compound & case & method & remark & reaction barrier with respect to the adsorbed initial state [eV] & ΔE‡ relative to separated reactants [eV] & reverse activation energy relative to the adsorbed products [eV] & effective activation barrier E$_{eff}$ (maximum height of any state above any preceding state, desorption included) [eV] \\
\hline
α-cristobalite SiO$_2$(101) surface with 4.9 single silanol groups/nm² & reaction O-H* + Ti(C5Me5)(OMe)3 → O-Ti(C5Me5)(OMe)2* + MeOH (first ligand exchange), lateral cell size 1.63 nm² & HSE06-D3(BJ)//r2SCAN+rVV10 & r2SCAN+rVV10 missed its lab check on barriers & 0.39 & -0.95 & 0.64 & 0.39 \\